Simulation summary

Crystal & Symmetry & Method & Result \\
\hline
Y2SrSi3O10 & #2 & r2SCAN meta-GGA & Sr a-axis RMS displacement at 298 K 0.083 Å; √⟨u_b²⟩ of Sr at 298 K 0.086 Å; rms thermal displacement of Sr atoms parallel to c at 298 K 0.084 Å; Y a-axis RMS displacement at 298 K 0.072 Å; √⟨u_b²⟩ of Y at 298 K 0.072 Å; rms thermal displacement of Y atoms parallel to c at 298 K 0.072 Å \\
potassium tetrathiophosphate & #62 & r2SCAN+rVV10 & S a-axis RMS displacement at 298 K 0.139 Å; √⟨u_b²⟩ of S at 298 K 0.147 Å; rms thermal displacement of S atoms parallel to c at 298 K 0.141 Å \\
RuSn2 & I4/mcm & r2SCAN meta-GGA & rms thermal displacement of Ru atoms parallel to c at 298 K 0.071 Å; 298 K rms displacement ⟨u_⊥c²⟩^(1/2) of ruthenium atoms 0.092 Å; rms thermal displacement of Sn atoms parallel to c at 298 K 0.088 Å; 298 K rms displacement ⟨u_⊥c²⟩^(1/2) of tin atoms 0.075 Å \\
SrMg14VO16 (strontium magnesium vanadium oxide) & #47 & r2SCAN+U & V a-axis RMS displacement at 298 K 0.057 Å; √⟨u_b²⟩ of V at 298 K 0.059 Å; rms thermal displacement of V atoms parallel to c at 298 K 0.051 Å; O a-axis RMS displacement at 298 K 0.071 Å; √⟨u_b²⟩ of O at 298 K 0.079 Å; rms thermal displacement of O atoms parallel to c at 298 K 0.079 Å \\
AgGaSnSe4 & I-4 & r2SCAN+rVV10 & rms thermal displacement of Ag atoms parallel to c at 298 K 0.156 Å; 298 K rms displacement ⟨u_⊥c²⟩^(1/2) of silver atoms 0.164 Å; rms thermal displacement of Ga atoms parallel to c at 298 K 0.112 Å; 298 K rms displacement ⟨u_⊥c²⟩^(1/2) of gallium atoms 0.128 Å; rms thermal displacement of Sn atoms parallel to c at 298 K 0.111 Å; 298 K rms displacement ⟨u_⊥c²⟩^(1/2) of tin atoms 0.112 Å \\
MgCdSeS & R3m & r2SCAN+rVV10 & rms thermal displacement of Mg atoms parallel to c at 298 K 0.129 Å; 298 K rms displacement ⟨u_⊥c²⟩^(1/2) of magnesium atoms 0.121 Å; rms thermal displacement of Cd atoms parallel to c at 298 K 0.139 Å; 298 K rms displacement ⟨u_⊥c²⟩^(1/2) of cadmium atoms 0.145 Å; rms thermal displacement of Se atoms parallel to c at 298 K 0.121 Å; 298 K rms displacement ⟨u_⊥c²⟩^(1/2) of selenium atoms 0.130 Å \\
CsCd4As3 & P4/mmm & r2SCAN+rVV10 & rms thermal displacement of Cs atoms parallel to c at 298 K 0.154 Å; 298 K rms displacement ⟨u_⊥c²⟩^(1/2) of cesium atoms 0.164 Å; rms thermal displacement of Cd atoms parallel to c at 298 K 0.159 Å; 298 K rms displacement ⟨u_⊥c²⟩^(1/2) of cadmium atoms 0.122 Å; rms thermal displacement of As atoms parallel to c at 298 K 0.123 Å; 298 K rms displacement ⟨u_⊥c²⟩^(1/2) of arsenic atoms 0.124 Å \\
La2Ti2O7 & P21 & r2SCAN meta-GGA & O a-axis RMS displacement at 298 K 0.081 Å; √⟨u_b²⟩ of O at 298 K 0.086 Å; rms thermal displacement of O atoms parallel to c at 298 K 0.087 Å \\
X1 phase yttrium orthosilicate & - & r2SCAN meta-GGA & Y a-axis RMS displacement at 298 K 0.068 Å; √⟨u_b²⟩ of Y at 298 K 0.066 Å; rms thermal displacement of Y atoms parallel to c at 298 K 0.065 Å; Si a-axis RMS displacement at 298 K 0.061 Å; √⟨u_b²⟩ of Si at 298 K 0.062 Å; rms thermal displacement of Si atoms parallel to c at 298 K 0.063 Å \\
Bi4In2S9 (bismuth indium sulfide) & #165 & r2SCAN+rVV10 & rms thermal displacement of Bi atoms parallel to c at 298 K 0.116 Å; 298 K rms displacement ⟨u_⊥c²⟩^(1/2) of bismuth atoms 0.120 Å; rms thermal displacement of In atoms parallel to c at 298 K 0.121 Å; 298 K rms displacement ⟨u_⊥c²⟩^(1/2) of indium atoms 0.113 Å; rms thermal displacement of S atoms parallel to c at 298 K 0.123 Å; 298 K rms displacement ⟨u_⊥c²⟩^(1/2) of sulfur atoms 0.116 Å \\
In2CrTeO8 & Cmmm & r2SCAN meta-GGA & In a-axis RMS displacement at 298 K 0.065 Å; √⟨u_b²⟩ of In at 298 K 0.071 Å; rms thermal displacement of In atoms parallel to c at 298 K 0.052 Å; Cr a-axis RMS displacement at 298 K 0.053 Å; √⟨u_b²⟩ of Cr at 298 K 0.067 Å; rms thermal displacement of Cr atoms parallel to c at 298 K 0.057 Å \\
zinc germanium nitride & #14 & r2SCAN meta-GGA & N a-axis RMS displacement at 298 K 0.069 Å; √⟨u_b²⟩ of N at 298 K 0.067 Å; rms thermal displacement of N atoms parallel to c at 298 K 0.066 Å \\
SnCrAsO6 & #102 & r2SCAN+U & rms thermal displacement of Cr atoms parallel to c at 298 K 0.047 Å; 298 K rms displacement ⟨u_⊥c²⟩^(1/2) of chromium atoms 0.054 Å; rms thermal displacement of Sn atoms parallel to c at 298 K 0.046 Å; 298 K rms displacement ⟨u_⊥c²⟩^(1/2) of tin atoms 0.054 Å; rms thermal displacement of As atoms parallel to c at 298 K 0.044 Å; 298 K rms displacement ⟨u_⊥c²⟩^(1/2) of arsenic atoms 0.051 Å \\
Sr3InCrO6 (strontium indium chromium oxide) & #167 & r2SCAN+U & rms thermal displacement of Sr atoms parallel to c at 298 K 0.074 Å; 298 K rms displacement ⟨u_⊥c²⟩^(1/2) of strontium atoms 0.072 Å; rms thermal displacement of In atoms parallel to c at 298 K 0.055 Å; 298 K rms displacement ⟨u_⊥c²⟩^(1/2) of indium atoms 0.070 Å; rms thermal displacement of Cr atoms parallel to c at 298 K 0.054 Å; 298 K rms displacement ⟨u_⊥c²⟩^(1/2) of chromium atoms 0.061 Å \\
Sr2MgIrO6 (strontium magnesium iridium oxide) & #87 & r2SCAN meta-GGA & rms thermal displacement of Sr atoms parallel to c at 298 K 0.088 Å; 298 K rms displacement ⟨u_⊥c²⟩^(1/2) of strontium atoms 0.086 Å; rms thermal displacement of Mg atoms parallel to c at 298 K 0.069 Å; 298 K rms displacement ⟨u_⊥c²⟩^(1/2) of magnesium atoms 0.068 Å; rms thermal displacement of Ir atoms parallel to c at 298 K 0.054 Å; 298 K rms displacement ⟨u_⊥c²⟩^(1/2) of iridium atoms 0.053 Å \\
Mg2Rh5GaB2 & P4/mbm & r2SCAN meta-GGA & rms thermal displacement of Mg atoms parallel to c at 298 K 0.074 Å; 298 K rms displacement ⟨u_⊥c²⟩^(1/2) of magnesium atoms 0.089 Å; rms thermal displacement of Rh atoms parallel to c at 298 K 0.062 Å; 298 K rms displacement ⟨u_⊥c²⟩^(1/2) of rhodium atoms 0.062 Å; rms thermal displacement of Ga atoms parallel to c at 298 K 0.063 Å; 298 K rms displacement ⟨u_⊥c²⟩^(1/2) of gallium atoms 0.065 Å \\
Ca2YMoO6 (calcium yttrium molybdenum oxide) & #14 & r2SCAN+U & Mo a-axis RMS displacement at 298 K 0.057 Å; √⟨u_b²⟩ of Mo at 298 K 0.057 Å; rms thermal displacement of Mo atoms parallel to c at 298 K 0.057 Å; O a-axis RMS displacement at 298 K 0.089 Å; √⟨u_b²⟩ of O at 298 K 0.089 Å; rms thermal displacement of O atoms parallel to c at 298 K 0.093 Å \\
ZnNiO2 & R-3m & r2SCAN+U & rms thermal displacement of Zn atoms parallel to c at 298 K 0.072 Å; 298 K rms displacement ⟨u_⊥c²⟩^(1/2) of zinc atoms 0.071 Å; rms thermal displacement of Ni atoms parallel to c at 298 K 0.063 Å; 298 K rms displacement ⟨u_⊥c²⟩^(1/2) of nickel atoms 0.063 Å; rms thermal displacement of O atoms parallel to c at 298 K 0.073 Å; 298 K rms displacement ⟨u_⊥c²⟩^(1/2) of oxygen atoms 0.073 Å \\
Mg2AlO5B & #55 & r2SCAN meta-GGA & Mg a-axis RMS displacement at 298 K 0.064 Å; √⟨u_b²⟩ of Mg at 298 K 0.063 Å; rms thermal displacement of Mg atoms parallel to c at 298 K 0.066 Å; Al a-axis RMS displacement at 298 K 0.055 Å; √⟨u_b²⟩ of Al at 298 K 0.065 Å; rms thermal displacement of Al atoms parallel to c at 298 K 0.058 Å \\
La2ThS5 & Pnma & r2SCAN meta-GGA & S a-axis RMS displacement at 298 K 0.094 Å; √⟨u_b²⟩ of S at 298 K 0.090 Å; rms thermal displacement of S atoms parallel to c at 298 K 0.090 Å \\
W3MoSe6S2 & P3m1 & r2SCAN+rVV10 & rms thermal displacement of W atoms parallel to c at 298 K 0.064 Å; 298 K rms displacement ⟨u_⊥c²⟩^(1/2) of tungsten atoms 0.064 Å; rms thermal displacement of Mo atoms parallel to c at 298 K 0.065 Å; 298 K rms displacement ⟨u_⊥c²⟩^(1/2) of molybdenum atoms 0.065 Å; rms thermal displacement of Se atoms parallel to c at 298 K 0.069 Å; 298 K rms displacement ⟨u_⊥c²⟩^(1/2) of selenium atoms 0.073 Å \\
AlTi4N3 & P63/mmc & r2SCAN meta-GGA & rms thermal displacement of Al atoms parallel to c at 298 K 0.060 Å; 298 K rms displacement ⟨u_⊥c²⟩^(1/2) of aluminum atoms 0.083 Å; rms thermal displacement of Ti atoms parallel to c at 298 K 0.052 Å; 298 K rms displacement ⟨u_⊥c²⟩^(1/2) of titanium atoms 0.053 Å; rms thermal displacement of N atoms parallel to c at 298 K 0.058 Å; 298 K rms displacement ⟨u_⊥c²⟩^(1/2) of nitrogen atoms 0.056 Å \\
ordered Mg0.5Zn0.5SiP2 & #82 & r2SCAN meta-GGA & rms thermal displacement of P atoms parallel to c at 298 K 0.085 Å; 298 K rms displacement ⟨u_⊥c²⟩^(1/2) of phosphorus atoms 0.082 Å \\
Cs2RbMn2F7 (cesium rubidium manganese fluoride) & #139 & r2SCAN+U & rms thermal displacement of F atoms parallel to c at 298 K 0.125 Å; 298 K rms displacement ⟨u_⊥c²⟩^(1/2) of fluorine atoms 0.128 Å \\
SrCu2Te2O6Cl2 & #4 & r2SCAN meta-GGA & O a-axis RMS displacement at 298 K 0.104 Å; √⟨u_b²⟩ of O at 298 K 0.116 Å; rms thermal displacement of O atoms parallel to c at 298 K 0.108 Å \\
scandium dihydrogen phosphate & #161 & r2SCAN meta-GGA & rms thermal displacement of Sc atoms parallel to c at 298 K 0.078 Å; 298 K rms displacement ⟨u_⊥c²⟩^(1/2) of scandium atoms 0.086 Å; rms thermal displacement of H atoms parallel to c at 298 K 0.181 Å; 298 K rms displacement ⟨u_⊥c²⟩^(1/2) of hydrogen atoms 0.216 Å; rms thermal displacement of P atoms parallel to c at 298 K 0.105 Å; 298 K rms displacement ⟨u_⊥c²⟩^(1/2) of phosphorus atoms 0.109 Å \\
RhSnTe (rhodium tin telluride) & #14 & r2SCAN meta-GGA & Te a-axis RMS displacement at 298 K 0.072 Å; √⟨u_b²⟩ of Te at 298 K 0.069 Å; rms thermal displacement of Te atoms parallel to c at 298 K 0.073 Å \\
Al2MgTeO6 & #15 & r2SCAN meta-GGA & Te a-axis RMS displacement at 298 K 0.068 Å; √⟨u_b²⟩ of Te at 298 K 0.060 Å; rms thermal displacement of Te atoms parallel to c at 298 K 0.065 Å; O a-axis RMS displacement at 298 K 0.083 Å; √⟨u_b²⟩ of O at 298 K 0.082 Å; rms thermal displacement of O atoms parallel to c at 298 K 0.077 Å \\
Y3Ni4B4C3 & I4/mmm & r2SCAN meta-GGA & rms thermal displacement of Y atoms parallel to c at 298 K 0.069 Å; 298 K rms displacement ⟨u_⊥c²⟩^(1/2) of yttrium atoms 0.058 Å; rms thermal displacement of Ni atoms parallel to c at 298 K 0.065 Å; 298 K rms displacement ⟨u_⊥c²⟩^(1/2) of nickel atoms 0.063 Å; rms thermal displacement of B atoms parallel to c at 298 K 0.073 Å; 298 K rms displacement ⟨u_⊥c²⟩^(1/2) of boron atoms 0.076 Å \\
haydeeite (Cu3MgO6H6Cl2) & - & r2SCAN+rVV10 & rms thermal displacement of Cu atoms parallel to c at 298 K 0.117 Å; 298 K rms displacement ⟨u_⊥c²⟩^(1/2) of copper atoms 0.083 Å; rms thermal displacement of Mg atoms parallel to c at 298 K 0.115 Å; 298 K rms displacement ⟨u_⊥c²⟩^(1/2) of magnesium atoms 0.081 Å; rms thermal displacement of O atoms parallel to c at 298 K 0.103 Å; 298 K rms displacement ⟨u_⊥c²⟩^(1/2) of oxygen atoms 0.090 Å \\
Sr2CaTe3 (strontium calcium telluride) & #71 & r2SCAN+rVV10 & Te a-axis RMS displacement at 298 K 0.104 Å; √⟨u_b²⟩ of Te at 298 K 0.104 Å; rms thermal displacement of Te atoms parallel to c at 298 K 0.103 Å \\
Sr2CdWO6 & P21/c & r2SCAN meta-GGA & W a-axis RMS displacement at 298 K 0.062 Å; √⟨u_b²⟩ of W at 298 K 0.062 Å; rms thermal displacement of W atoms parallel to c at 298 K 0.061 Å; O a-axis RMS displacement at 298 K 0.095 Å; √⟨u_b²⟩ of O at 298 K 0.097 Å; rms thermal displacement of O atoms parallel to c at 298 K 0.096 Å \\